Calculated properties

MgRuO4, film, in (001) orientation,, ≈10-Å-thick layer, indices in the ordered crystal's lattice basis by r²SCAN (remark: doubtful: the cells may be in different spin or electronic states, so their differences needn't come from the stated change) → near-Fermi-level density of states (DOS, window half-width ≈ 0.2 eV) 0.591 states/eV per atom
BaZnAl3, film, in (100) orientation,, thickness: approx. 13 Å by HSE06 (remark: doubtful) → near-Fermi-level density of states (DOS, window half-width ≈ 0.2 eV) 0.379 states/eV per atom
V3Rh7 in C2/m by HSE06 → near-Fermi-level density of states (DOS, window half-width ≈ 0.2 eV) 0.521 states/eV per atom
TlSe-type InGaSe2, (100) facet, slab thickness = 12.2 Å by HISS → near-Fermi-level density of states (DOS, window half-width ≈ 0.2 eV) 0.100 states/eV per atom
Ni2CuAl4 in R-3m, (11-20) surface, 10.1 Å film by GGA-PBEsol → near-Fermi-level density of states (DOS, window half-width ≈ 0.2 eV) 0.374 states/eV per atom
MgPd2Ga in Fm-3m, (110) facet, slab thickness = 6.5 Å by LDA → near-Fermi-level density of states (DOS, window half-width ≈ 0.2 eV) 0.419 states/eV per atom
SrPtIn in P213, (001) surface, 14.0 Å film by LDA → near-Fermi-level density of states (DOS, window half-width ≈ 0.2 eV) 0.495 states/eV per atom
YZrSe3 in P21/m, (010) facet, slab thickness = 5.7 Å by v2-sregTM → near-Fermi-level density of states (DOS, window half-width ≈ 0.2 eV) 0.517 states/eV per atom
L12 CrPt3 in Pm-3m, (311) surface, 3.5 Å film by r²SCAN → near-Fermi-level density of states (DOS, window half-width ≈ 0.2 eV) 1.002 states/eV per atom, spin polarization near the Fermi level 43.84 %, largest local magnetic moment (spin contribution) 3.550 μB
Hf2AlSi2 in Immm by r2SCAN+rVV10+SOC → near-Fermi-level density of states (DOS, window half-width ≈ 0.2 eV) 0.378 states/eV per atom
MgLaPd2Ge2, film, in (10-10) orientation,, around 8 Å in thickness, indices relative to the ordered structure's axes, outermost Pd exchanged for Ni by HISS+SOC → near-Fermi-level density of states (DOS, window half-width ≈ 0.2 eV) 0.400 states/eV per atom
TiNb2Ge2 in P4/mbm, (100) facet, slab thickness = 13.5 Å by GGA-PBEsol → near-Fermi-level density of states (DOS, window half-width ≈ 0.2 eV) 0.687 states/eV per atom
InSe, film, in (001) orientation,, around 9 angstroms thick, outermost indium swapped out for aluminum by HSE06 → near-Fermi-level density of states (DOS, window half-width ≈ 0.2 eV) 0.423 states/eV per atom
Sr2AgAl in P21/m, (010) facet, slab thickness = 7.0 Å by LDA → near-Fermi-level density of states (DOS, window half-width ≈ 0.2 eV) 0.755 states/eV per atom
BaScSi in P4/nmm by HSE06 → near-Fermi-level density of states (DOS, window half-width ≈ 0.2 eV) 0.617 states/eV per atom
YB2C2 in I4/mcm by r²SCAN → near-Fermi-level density of states (DOS, window half-width ≈ 0.2 eV) 0.159 states/eV per atom
Ga7Al3 in C2/m, (110) facet, slab thickness = 15.3 Å by LDA → near-Fermi-level density of states (DOS, window half-width ≈ 0.2 eV) 0.400 states/eV per atom
PdAuBi4 in P21/c, (001) facet, slab thickness = 10.2 Å by r2SCAN+SOC → near-Fermi-level density of states (DOS, window half-width ≈ 0.2 eV) 0.410 states/eV per atom
LaYRuCu in F-43m, (110) facet, slab thickness = 7.3 Å by GGA-PBEsol → near-Fermi-level density of states (DOS, window half-width ≈ 0.2 eV) 0.711 states/eV per atom
Ag4CuAl3 in P2/m, (110) surface, 12.3 Å film by GGA-PBEsol → near-Fermi-level density of states (DOS, window half-width ≈ 0.2 eV) 0.307 states/eV per atom
CoAg2Al2 in R3m, (11-20) facet, slab thickness = 7.0 Å by GGA-PBEsol → near-Fermi-level density of states (DOS, window half-width ≈ 0.2 eV) 0.600 states/eV per atom, spin polarization near the Fermi level -30.81 %, largest local magnetic moment (spin contribution) 1.516 μB
PtPd3 in I4/mmm, (100) facet, slab thickness = 7.8 Å by mBEEF → near-Fermi-level density of states (DOS, window half-width ≈ 0.2 eV) 1.720 states/eV per atom
Zr2RhAu6 in C2/m, (001) facet, slab thickness = 18.7 Å by OFR2 → near-Fermi-level density of states (DOS, window half-width ≈ 0.2 eV) 0.467 states/eV per atom
CrFeCo2 in I-4m2, (100) facet, slab thickness = 3.5 Å by HSEsol → near-Fermi-level density of states (DOS, window half-width ≈ 0.2 eV) 0.241 states/eV per atom, spin polarization near the Fermi level 15.76 %, largest local magnetic moment (spin contribution) 3.734 μB
HfZr2C3 in P-3m1, (10-10) surface, 5.7 Å film by r²SCAN → near-Fermi-level density of states (DOS, window half-width ≈ 0.2 eV) 0.521 states/eV per atom
IrPt2Sn4 in R-3m, (11-20) facet, slab thickness = 10.6 Å by r²SCAN → near-Fermi-level density of states (DOS, window half-width ≈ 0.2 eV) 0.448 states/eV per atom
V3Mn2Al2 in R-3m, (10-11) facet, slab thickness = 3.5 Å by GGA-PBEsol → near-Fermi-level density of states (DOS, window half-width ≈ 0.2 eV) 1.100 states/eV per atom, spin polarization near the Fermi level 4.91 %, largest local magnetic moment (spin contribution) 3.505 μB
Ca3Ga4Al2 in C2/m, (010) facet, slab thickness = 6.6 Å by r2SCAN+SOC → near-Fermi-level density of states (DOS, window half-width ≈ 0.2 eV) 0.486 states/eV per atom
LaCuIn2, film, in (001) orientation,, around 11 Å in thickness, indices relative to the ordered structure's axes, outermost In exchanged for Cd by HLE17 → near-Fermi-level density of states (DOS, window half-width ≈ 0.2 eV) 1.313 states/eV per atom
CaTi2Ga4 in I4/mmm, (100) facet, slab thickness = 3.4 Å by GGA-PBEsol (remark: doubtful) → near-Fermi-level density of states (DOS, window half-width ≈ 0.2 eV) 1.084 states/eV per atom
AgCuTl2Cl6 in I4/mmm by r2SCAN+SOC → near-Fermi-level density of states (DOS, window half-width ≈ 0.2 eV) 0.188 states/eV per atom
NbW2Ge2Si4 in I4mm, (110) facet, slab thickness = 4.6 Å by r2SCAN+SOC → near-Fermi-level density of states (DOS, window half-width ≈ 0.2 eV) 0.533 states/eV per atom